Simulation summary

Ta5NbB4 (P4/m) / DFT (PBEsol) (remark: doubtful: it includes the strain energy of another functional's geometry) / E_mix (ref. Nb₃B₂ and Ta₃B₂, both P4/mbm) 0.836 meV per atom